DFT results

[DFT-PBEsol] hydroxylated monoclinic HfO2(-111), with 2.3 terminal OH and 2.3 bridging OH per nm², band of the Hf-O stretch of OH bonded to two Hf (mixed with the bend of OH bonded to two Hf; one mode per cell) at the reacting site after the step (O)2HfCl2* + H2O → (O)2HfCl(OH)* + HCl (earlier: HfCl4 binds at O-H and loses Cl as HCl, then the grafted group loses Cl as HCl to another O-H), 1.3 nm² cell (remark: the product may have lower forms): average length of the stretching bonds = 2.018 angstrom
[r²SCAN+rVV10] AlN(10-10), with one NH2 on each top Al and one H on each top N, band of the N-H stretch of hydrogen-bonded NH2 bonded to Al (one mode per cell) at the reacting site before the step N-H* + N-Hf(NH2)3* → (N)2Hf(NH2)2* + NH3 (earlier: HfCl4 binds at N-H and loses Cl as HCl, then NH3 replaces the grafted group's Cl with NH2, releasing HCl (three times)), 0.9 nm² cell: average length of the stretching bonds = 1.020 angstrom, longitudinal Cartesian force constant between the bonded atoms = 38.3 eV/Å², H-bond contact distance between H and N = 2.16 angstrom